Within DFT (LDA), a 2D sheet of IrO2 (iridium oxide) is found to have an E_form of -0.85 eV per atom.
Within AM05, PtNiGeSi (Pm, #6) (remark: doubtful: it includes the strain energy of another functional's geometry) is found to have an E_form of -0.55 eV per atom.
HfMoN2 (P-3m1, #164) was studied in optB88-vdW (remark: doubtful: it includes the strain energy of another functional's geometry), where its E_form equals -1.24 eV per atom.
Within MACE-MPA-0+D3(BJ) (machine-learned potential), Cd2Zn2Se2TeS (P3m1, #156) (superlattice, 2/2 stacking) is found to have an E_form of -0.55 eV per atom.
Li2BiSbS4 (P4/mmm, #123) (superlattice, 1/1 stacking) was studied in DFT-PBE, where its E_form equals -0.65 eV per atom.
Within PET-OMat-S (machine-learned potential), Sc2GaN3 (Immm) is found to have an E_form of -1.28 eV per atom.
Within DFT-PBEsol, HfVO4 (P-421m, #113) (superlattice, 2/2 stacking) is found to have an E_form of -2.99 eV per atom.
Within DFT-PBEsol, ScInGa2O6 (R3) (1 + 1 superlattice) is found to have an E_form of -2.27 eV per atom.
Within DFT-PBEsol, CoNiCu2 (P2/m, #10) (superlattice, 1/1 stacking) (remark: doubtful: it includes the strain energy of another functional's geometry) is found to have an E_form of 0.07 eV per atom.
CuAu-ordered In0.5Ga0.5Sb was studied in DFT-PBE, where its E_form equals -0.13 eV per atom.
MnSSe (P2/m, #10) was studied in DFT-r2SCAN (remark: doubtful: it includes the strain energy of another functional's geometry), where its E_form equals -0.72 eV per atom.
Within DFT-PBE, ZrVRe (Imma) (remark: doubtful: it includes the strain energy of another functional's geometry) is found to have an E_form of -0.36 eV per atom.
Within DFT-PBE, Fe2CuNi (P4/mmm) is found to have an E_form of 0.04 eV per atom.
Co3Ag (P63/mmc, #194) was studied in DFT-r2SCAN (remark: doubtful: it includes the strain energy of another functional's geometry), where its E_form equals 0.28 eV per atom.
Within WC, SrBaHfZrO6 (P4/mmm) (2 + 2 superlattice) (remark: doubtful: it includes the strain energy of another functional's geometry) is found to have an E_form of -3.52 eV per atom.
Within DFT-r2SCAN, Ga3AlSb2As2 (Pmm2, #25) (superlattice, 2/2 stacking) is found to have an E_form of -0.33 eV per atom.